Calculated properties

According to HSE06, a near-interface V_Si in the HfO2/SiO2/Si(110) gate stack (0.6 Å into the Si from interface 4, the lower (110) face of Si against SiO2, at a site bonded to 1 O + 3 Si) (remark: one site in one model; one charge is only metastable; the defect moves or rebonds away from this site; includes a wider rearrangement of the stack; not converged with the cell's size; this method missed its lab check) has a +2/0 CTL with respect to the VBM of Si of -0.03 eV, a trap depth below the Si conduction band, +2/0 transition of 1.16 eV, an ε(+2/0) − E_VBM, a-HfO2 of 2.55 eV, a thermodynamic transition level (+2/0), energy below the conduction band minimum of amorphous HfO2 of 3.00 eV, an ε(+2/0) − E_VBM, a-SiO2 of 3.56 eV and a thermodynamic transition level (+2/0), energy below the conduction band minimum of amorphous SiO2 of 3.91 eV.
According to r2SCAN, a regular Si-Si bond with added H and F near the interface of Si4O5N2 on Si(001) (1.0 Å from interface 1 on the Si side) (remark: one site in one model; a metastable level in HSE06; its rebonding leaves an atom further out short of a bond; the defect moves or rebonds away from this site; the same calculation in HSE06 missed its lab check) has a +2/+1 CTL with respect to the VBM of Si of 0.37 eV.
At the HSE06 level, near-interface H interstitial in Si3N4/Si(111) (amorphous Si3N4 layer, 0.9 Å away from interface 1, bonded to 1 nitrogen atom(s) when the charge is +1 and 1 when it is -1) (remark: one site in one model; one charge is only metastable; the H stays a proton, with its electrons on the stack's own atoms; this method missed its lab check) shows a +1/0 CTL with respect to the VBM of Si of 1.89 eV, a trap depth below the Si conduction band, +1/0 transition of -0.76 eV, an ε(+1/0) − E_VBM, a-Si3N4 of 3.38 eV, a thermodynamic transition level (+1/0), energy below the conduction band minimum of amorphous Si3N4 of 1.06 eV, a +1/-1 CTL with respect to the VBM of Si of 1.45 eV and a trap depth below the Si conduction band, +1/-1 transition of -0.33 eV.
According to HISS, a near-interface Si vacancy in HfO2/Si(001) (0.3 Å into the Si from interface 2, the lower (001) face of Si against HfO2, at a site bonded to 2 O + 2 Si) (remark: one site in one model; one charge is only metastable; includes a wider rearrangement of the stack; not converged with the cell's size; the same calculation in HSE06 missed its lab check) has a 0/-2 CTL with respect to the VBM of Si of 1.62 eV, a -1/-2 CTL with respect to the VBM of Si of 1.64 eV and a -2/-3 CTL with respect to the VBM of Si of 2.41 eV.